First-principles data

We ran DFT-HSE06 on the intermetallic WCo(101̄0) surface in R3̄m (6.2 Å film) and found that its net magnetization is 0.8 μ_B/atom.

We ran LAK on the (101) face of strontium gallium aluminum sulfide (SrGaAlS₄) in P4/nbm (9.2 Å film) (remark: doubtful: it includes the strain energy of another functional's geometry) and found that its surface formation energy is 0.8 J/m^2.

When beryllium iron silicide (BeFeSi) in I4mm is calculated with SevenNet-0 (machine-learned potential), the average volume per atom is 10 Å3/atom.

We ran r2SCAN+SOC on Y₆C₂PS₃ in C2/m and found that its formation enthalpy is -1.8 eV per atom.

We ran DFT-PBEsol on the (100) face of yttrium scandium nitride (YSc₂N₃) in Pmmn (6.5 Å film) and found that its surface formation energy is 2.4 J/m^2.

When a neutral Cl interstitial in Fr2AgSbCl6 in Fm-3m (30-atom cell) is calculated with DFT-HSE06, the computed largest gap near E_F is 1.072 eV, the computed E_LUMO − E_HOMO is 1.072 eV, the net magnetic moment of the simulation cell (spin only) is 1 Bohr magnetons and the largest single-site spin moment (m_max) is 0.576 Bohr magnetons.

We ran DFT-HSE06 on a (10-11) film of MgAg3Ga3 (about 13 Å thick (on the ordered crystal's own axes), with Zn for the outermost Ag) and found that its electron work function is 4.2 eV.

When Lu(Sn) in intermetallic Ta₃Sn in Pm3̄n (1 in 8) is calculated with DFT (LDA) (remark: doubtful: it includes the strain energy of another functional's geometry), the ΔE_sub is 1.4 eV.

When an atomically thin sheet of W₂Mo₃S₆Se₄ in Cm (1 layer) is calculated with HSE06+D3(BJ) (remark: doubtful: it includes the strain energy of another functional's geometry), the formation enthalpy is -0.8 eV per atom.

When intermetallic LaY₃Ag₂ in P4/mmm is calculated with MACE-MPA-0 (machine-learned potential), the formation enthalpy is -0.2 eV per atom.

We ran DFT-PBEsol on vanadium molybdenum carbide (VMoC) in P3m1 and found that its density of states within about 0.2 eV of the Fermi energy is 0.474 states/eV per atom and its mean carrier speed at the Fermi energy is 4.733 10⁵ m/s.

When iridium cobalt silicide (IrCo₃Si₂) in Pmc2₁ is calculated with SOGGA, the density of states within about 0.4 eV of the Fermi energy is 0.898 states/eV per atom, the spin polarization ratio near the Fermi energy is -16.45 % and the largest single-site spin moment (m_max) is 0.844 Bohr magnetons.